Calculated properties

Task: estimate the BEEF-vdW result for Cs<sub>2</sub>CaClI<sub>3</sub> (Immm, No. 71).
Answer: mean electron effective mass 0.37 electron masses

Q: What does GW (G0W0 from r²SCAN) give for C<sub>10</sub>H<sub>16</sub>N<sub>2</sub>O<sub>8</sub>Pd (P1, No. 1) (at p = 0.5 GPa)?
A: The calculated smallest direct gap is 5.499 eV.